First-principles data

Ta₃Zn [Pm3̄n, No. 223] by PBEsol → volume 16.7 Å³/atom
SnGe₁₀C₃ [Imm2, No. 44] by r2SCAN → energy of formation 0.66 eV/atom
SiHBr₃ [P6₃, No. 173] by HSE06+D3(BJ) → mean electron mass 0.85 m_e
HfNb₃In₂ [P1, No. 1], -1% biaxial strain in the (001) plane by HSE12+SOC → density of states within about 0.4 eV of the Fermi level 0.489 states/eV per atom
Ru₄CuGa₅ [P4/mmm, No. 123] by HISS → computed band gap 0.00 eV
tungsten trioxide (WO₃) [P4̄2₁m, No. 113] by r2SCAN (remark: doubtful) → hole mass (harmonic mean over directions) 1.656 m_e
Cu₅HF₄ [R3̄m, No. 166] by PET-MAD-S 1.6 (machine-learned potential) (remark: without LO-TO splitting) → top optical phonon 665 cm-1
C₄H₁₁NO₂S [Pmn2₁, No. 31] by G0W0+BSE → binding energy of the lowest direct exciton 1.671 eV, energy of the lowest bright exciton 8.043 eV, refractive index at 589 nm with excitons 1.603